Computed values

gaseous SiH2FBr, name: bromofluorosilane by r2SCAN-D4//ωB97X-D3(BJ) -> adiabatic ionization energy 10.77 eV
the gas-phase reaction Hf(NMe2)2(OiPr)2 → Hf(NMe2)(OiPr)2 + NMe2 by a collision-limit estimate on CCSD(T)//PBE0-D3(BJ) (remark: not checked against measurements) -> log10 of an upper bound on the high-pressure rate constant in s⁻¹ (200 °C) -22.8, log10 of an upper bound on the high-pressure rate constant in s⁻¹ (300 °C) -15.5, log10 of an upper bound on the high-pressure rate constant in s⁻¹ (400 °C) -10.3
TaCl4 adsorbed on Si-terminated TaSi2(10-12) by RPBE//rev-vdW-DF2 (remark: the same calculation in rev-vdW-DF2 missed its lab check; some starts fell apart, so it may be short-lived) -> adsorption energy (negative if bound) -0.94 eV, formation energy (against Ta(s), HCl(g) and H2(g)) -3.31 eV
Al in Fm-3m, #225, free-standing (111) nanofilm (thickness 5.07 nm), 22 atomic layers, 300 K, current along [10-1] by r²SCAN (remark: not checked against measurements) -> ballistic conductance per width 73.4 G₀/nm, ballistic conductance per cross-sectional area 1.12 ×10¹⁵ S/m², ratio to the bulk's ballistic conductance per area 0.818, ratio to the bulk's conductivity (at the same constant relaxation time) 0.675
InGaZnO4 in the amorphous phase, O vacancy (charge +1; the missing O was bonded to 1 In and 3 Ga; nearest metals Ga at 2.0 Å, Ga at 2.3 Å, Ga at 2.4 Å, In at 2.5 Å and Ga at 3.7 Å) by HSE06 on r2SCAN geometries (remark: not checked against measurements; a learned potential made the glass; it may ionize in a larger cell; this form is never the stable one in HSE06) -> standard deviation of the whole ESR pattern from In, Ga and H hyperfine splittings 103.0 mT, standard deviation of the whole ESR pattern from In, Ga and H hyperfine splittings (without the nucleus that adds most) 34.6 mT, participation ratio of the spin (as a share of a cell of about 170 atoms) 0.028
cubic diamond (C), Al_C, net spin 2 μB at charge +1 and 1 μB at charge 0 by DD-r2SCAN -> mass-weighted displacement ΔQ between the charge states (+1/0) 0.41 amu^½ Å, largest displacement of an atom between the charge states (+1/0) 0.04 Å
clean Si(001)-2×1, band of the twist of SiH2 bonded to C and Ge (mixed with the rock of CH3 bonded to Si; one mode per cell) at the reacting site after the step SiH3CH3(g) → SiH2CH3* + H* (at neighbouring atoms of two dimers in one row (bare Si and bare Ge)), 2.4 nm² cell by PBEsol (remark: the product may have lower forms) -> harmonic wavenumber 573 cm-1
amorphous In-Ga-Zn-O (In:Ga:Zn = 1:1:2), O atom (bonded to 1 In, 1 Ga and 1 Zn; 2.53 Å from the defect) at an O vacancy (charge 0; the missing O was bonded to 1 In, 1 Ga and 1 Zn; nearest metals Ga at 1.4 Å, In at 1.8 Å, Zn at 2.4 Å, Zn at 3.2 Å and Zn at 3.3 Å) by r²SCAN (remark: not checked against measurements; a learned potential made the glass; with the core hole its sign may differ) -> initial-state O 1s binding-energy shift (relative to its element's mean in the defect-free film) -0.26 eV, initial-state O 1s binding-energy shift (relative to the same atom without the defect) 0.07 eV
C at the coincidence interface of Al(111) with Al2-terminated α-Al2O3(0001), most stable interstitial site, one solute atom per 0.83 nm², matched at 3:1 surface cells, rotated by 30°, Al2O3 strained by 2.8% and 2.8% by r²SCAN (remark: not checked against measurements; an idealized interface, with no sites tried inside the Al2O3; the interface's composition is only metastable; a lower, rearranged form isn't counted) -> segregation energy from an interstitial site in bulk Al (negative if bound) -0.68 eV
S in place of one Cu atom 1.2 Å below the Cu(110) surface, S relaxes off the site by rev-vdW-DF2 -> height of S above the clean surface's top atoms 1.05 Å, displacement of S from the lattice site 2.21 Å, distance from S to the nearest Cu 2.29 Å, Bader charge of S -0.64 e, largest displacement of a host atom 0.20 Å
(110) surface of molybdenum with a 2×1 superstructure of oxygen in threefold hollows at half-monolayer coverage, surface Mo atom (bonded to H, O and 10 Mo; 1.2 Å below the adsorbate-free surface's top heavy atom; one of 2 alike) beside reacted AsH3 (split into AsH (on Mo) and 2 × H (on Mo)), coverage 0.89 per nm² by PBEsol ΔSCF on r2SCAN+rVV10 geometries (remark: its lab check passed, but had no case like this; other products may be lower) -> core-level Mo 3d5/2 binding energy (from the Fermi level, calibrated to one measured line) 228.00 eV, core-level Mo 3d5/2 binding-energy shift (relative to the substrate's own line) 0.10 eV
B4 ZnO, N_O-V_O associate, charge +2, spin 1/2, about Cs symmetry, nucleus: Zn with 3 O at 1.95 to 1.97 Å and 1 N at 2.06 Å, 2.06 Å from the atom with the most spin, mean of 2 alike by PBEsol on HSE06 geometries -> quadrupole coupling eQVzz/h of ⁶⁷Zn 13.1 MHz, net spin on the atom (in its Voronoi cell) 0.051 electrons
monolayer MoS2, with one top S in 16 missing, etch step SF6(g) → F (on 3 Mo) + SF5 (near the surface, with no covalent bond to it), where the SF5 is held as an anion (SF6 breaking its S-F bond), 1.40 nm² cell by r2SCAN+rVV10 -> F-S distance at the transition state (a bond that the reaction breaks) 1.98 Å, lower bound on the transition state's imaginary frequency 389 cm-1
the aqueous cleavage of the Ge-Si bond of GeH-Si at a corner of a ten-atom cage cut from silicon and capped with H, as on a (111) face, with Si elsewhere (a cluster model of SiGe) by water, 3 further explicit waters, in pure water, direct path with no adduct by ωB97M-V/C-PCM//B3LYP-D4 (remark: this method missed its lab check; the change with temperature is unreliable; ωB97M-V's barriers for Ge and SiGe are far above those from measured etch rates) -> log10 of the Eyring rate per bond in s⁻¹ (80 °C, in pure water) -18.4, log10 of the Eyring rate per bond in s⁻¹ (160 °C, in pure water) -14.0
α-cristobalite SiO2(101) with 4.9 single silanols per nm², reaction O-Zr(C5H5)(NMe2)2* + O3 → O-Zr(NMe2)2(C5H5O3)* (oxidant's insertion; following O-H* + ZrCp(NMe2)3 → O-Zr(C5H5)(NMe2)2* + HNMe2; the grafted Zr is bonded to one O of the surface), 1.63 nm² cell by HSE06-D3(BJ)//r2SCAN+rVV10 (remark: not checked against measurements; one determinant describes ozone poorly) -> transition-state energy (relative to the separated reactants) 0.18 eV, reverse barrier 1.04 eV
isolated neutral Ga–Rb atom pair, lowest electronic state found, relative to the separate atoms by scalar-relativistic MP2 (remark: not checked against measurements) -> interaction energy (0.9 Å apart) 208.2 eV, interaction energy (1 Å apart) 134.9 eV, interaction energy (1.1 Å apart) 89.99 eV, interaction energy (1.2 Å apart) 61.06 eV, interaction energy (1.3 Å apart) 41.87 eV, interaction energy (1.4 Å apart) 29.01 eV